Relaxed structures from a DFT study of Ir on Ta's site in TaC (Fm-3m)

They can include metastable forms and reference structures, such as a clean host or a free molecule. Learned potentials proposed many of the starting structures, and made any amorphous part.

A periodic cell (C64IrTa63), relaxed in PBEsol:
128
Lattice="0 8.8778 8.8778 8.8778 0 8.8778 8.8778 8.8778 0" pbc="T T T"
Ir 0.051 0.045 0.046
Ta 2.203 0.001 2.205
C 2.213 2.217 2.215
Ta 4.435 2.219 2.217
C 4.435 4.439 2.22
C 6.656 6.66 2.219
C 8.868 8.873 2.231
Ta 2.215 2.22 4.437
C 4.435 2.222 4.437
C 2.218 4.439 4.437
Ta 4.439 4.441 4.44
C 6.654 4.44 4.438
Ta 8.873 4.437 4.435
C 4.436 6.658 4.438
Ta 6.66 6.665 4.44
C 8.875 6.662 4.43
Ta 11.09 6.66 4.438
C 6.658 8.879 4.431
C 11.092 8.879 4.426
Ta 13.319 8.878 4.443
Ta 6.657 11.093 4.438
C 8.875 11.096 4.427
Ta 8.875 8.878 4.505
Ta 6.649 0.002 6.652
C 6.656 2.221 6.658
C 4.436 4.44 6.655
Ta 6.66 4.442 6.662
C 8.875 4.433 6.66
Ta 11.09 4.44 6.658
C 2.217 6.66 6.658
Ta 4.438 6.664 6.662
C 6.653 6.657 6.655
Ta 8.875 6.653 6.651
C 11.095 6.657 6.655
Ta 13.31 6.663 6.661
C 4.429 8.879 6.66
Ta 6.651 8.879 6.652
C 8.88 8.883 6.668
Ta 11.111 8.879 6.653
C 13.319 8.879 6.664
Ta 4.436 11.094 6.658
C 6.653 11.099 6.655
Ta 8.875 11.113 6.653
C 11.095 11.099 6.655
Ta 13.311 11.094 6.657
Ta 6.66 13.314 6.662
C 8.875 13.324 6.663
Ta 11.09 13.315 6.657
C 8.868 2.23 8.871
Ta 11.081 2.207 8.877
C 6.659 4.433 8.877
C 11.092 4.428 8.877
Ta 13.318 4.446 8.875
Ta 8.875 4.505 8.877
C 4.429 6.662 8.877
Ta 6.651 6.653 8.877
C 8.88 6.67 8.881
Ta 11.111 6.655 8.877
C 13.32 6.666 8.877
Ta 15.527 6.655 8.878
C 2.233 8.873 8.87
Ta 4.504 8.878 8.877
C 6.666 8.883 8.881
Ta 8.86 8.868 8.863
C 11.083 8.882 8.881
Ta 13.27 8.878 8.877
C 15.576 8.875 8.872
C 4.425 11.096 8.877
Ta 6.652 11.113 8.877
C 8.88 11.087 8.881
Ta 11.109 11.112 8.877
C 13.322 11.092 8.877
Ta 15.529 11.093 8.877
C 6.661 13.323 8.877
Ta 8.876 13.271 8.877
C 11.089 13.327 8.877
Ta 13.312 13.315 8.875
Ta 11.087 15.536 8.877
C 8.87 15.575 8.872
Ta 8.875 2.208 11.084
Ta 6.656 4.441 11.091
C 8.875 4.428 11.093
Ta 11.094 4.439 11.095
Ta 4.436 6.66 11.092
C 6.653 6.657 11.097
Ta 8.875 6.654 11.112
C 11.095 6.658 11.097
Ta 13.311 6.659 11.092
C 4.425 8.879 11.094
Ta 6.652 8.879 11.112
C 8.88 8.882 11.085
Ta 11.11 8.879 11.111
C 13.323 8.879 11.09
Ta 15.529 8.879 11.09
C 6.653 11.099 11.097
Ta 8.875 11.112 11.11
C 11.095 11.098 11.097
Ta 13.312 11.099 11.096
C 15.536 11.097 11.095
Ta 6.656 13.315 11.092
C 8.875 13.327 11.091
Ta 11.095 13.316 11.097
C 13.314 13.318 11.098
Ta 8.875 15.535 11.09
C 11.093 15.54 11.094
Ta 8.873 4.446 13.32
Ta 6.659 6.664 13.312
C 8.875 6.665 13.322
Ta 11.091 6.659 13.313
C 6.662 8.879 13.321
Ta 8.876 8.878 13.271
C 11.089 8.879 13.325
Ta 13.311 8.878 13.312
Ta 6.656 11.094 13.313
C 8.875 11.092 13.324
Ta 11.095 11.099 13.314
C 13.314 11.1 13.316
C 11.096 13.318 13.316
Ta 13.317 13.319 13.318
C 15.532 13.317 13.315
C 13.313 15.535 13.315
Ta 8.876 6.655 15.529
Ta 11.088 8.879 15.533
Ta 8.875 11.092 15.532
C 11.093 11.096 15.538
C 13.314 13.317 15.533
C 15.532 15.536 15.534
C 8.87 8.875 15.575
